Formula	Space group	Case	Method	Remark	Result
TbScO$_3$ with the perovskite structure	-	Pnma symmetry, no applied stress	r2SCAN+rVV10	not checked against measurements; 4f levels left out	O contribution to the valence band maximum 0.95; relative contribution of Sc orbitals to the CB edge 0.82; relative contribution of Tb orbitals to the CB edge 0.10; relative contribution of O orbitals to the CB edge 0.08
RuSi (ruthenium monosilicide)	Pm$\bar{3}$m	interstitial ruthenium, near-⟨110⟩ Ru-Ru split interstitial on the Ru site	r2SCAN + dilute-defect thermodynamics	not checked against measurements	effective formation energy at 300 °C in the stoichiometric crystal 8.30 eV; Arrhenius formation energy at 300 °C in Ru-rich material (0.2 at.% excess Ru) 7.86 eV; Arrhenius formation energy at 300 °C in Si-rich material (0.2 at.% excess Si) 8.75 eV
Al in place of Hf paired with a vacancy of O at the 180° domain wall on (010) in polar orthorhombic (Pca21) Hf0.5Zr0.5O2	-	with the tetragonal pattern kept and the polar layers in register, cations ordered in planes that alternate along c, charge +1, defect at (0, 0, 0) and (-0.25, -0.25, 0.25) of the non-polar parent's cell, 3-fold O site, one defect per 53 Å² of wall, wall moving with oxygen staying in its cation tetrahedron	PBEsol on r2SCAN+rVV10 geometries	not checked against measurements; the wall slides freely from some places; only estimated from the clean wall's barrier; uncorrected for its images' field, which can attract the wall	maximum cumulative energy rise as the domain wall passes the defect, easier direction 1.213 eV; overall migration barrier of the domain wall past the defect in the harder direction 1.285 eV
additional H atom in a-Ir$_{45}$Ta$_{55}$	-	most stable position in a single cell, tantalum neighbors at 1.90, 1.94, 1.97 and 2.29 Å	r²SCAN	a learned potential made the glass	Bader charge on H -0.60 e; rough estimate of the partial volume of hydrogen 2.0 Å3; displacement of the most displaced host atom (Ta) 0.09 Å
SiBCN (amorphous, 8 at% H, model formula Si$_{28}$B$_{24}$N$_{54}$C$_8$H$_{10}$)	-	reaction Si-C + HF → Si-F + H-C of one molecule with one Si-C bond, lowest obtained in a survey of bonds of the same type	r2SCAN on r2SCAN+rVV10 geometries	barely checked against measurements; the glass is a bond-switching model; this glass's gap and easiest reactions may be those of defects; probably about 0.2 eV too low, to judge by coupled cluster on molecules; the molecule may have easier ways to react; the attacked bond doesn't fully break	transition-state energy relative to the gas-phase molecule and pristine glass -0.44 eV
amorphous gallium zinc oxide (5:1 Ga:Zn) with one O replaced by F	-	O site, pre-defect bonds to Ga of 1.83/1.86/1.93 Å, E$_F$ = E$_C$, vs. ½F$_2$ and ½O$_2$	r²SCAN	a learned potential made the glass; not checked against measurements; one site in one model; the ion has left its site, so it's more like an interstitial near a neutral vacancy	defect formation energy, q = -1 1.20 eV
gas-phase EI fragmentation AlOBr + e⁻ → [AlBr]⁺ + O + 2e⁻	-	-	CCSD(T)//ωB97X-D3(BJ)	not checked against measurements	0 K thermochemical limit for the reaction 13.45 eV
gas-phase reaction of Ir(acac)(CO)$_2$ with SiCl$_4$ to give IrCl(CO)$_2$ and SiCl$_3$OC(CH$_3$)(CHC(CH$_3$)(O)) by ligand exchange	-	acac: acetylacetonate	r2SCAN-D4//ωB97X-D3(BJ)	not checked against measurements	molar reaction enthalpy Δ$_r$H at T = 298 K 105.7 kJ/mol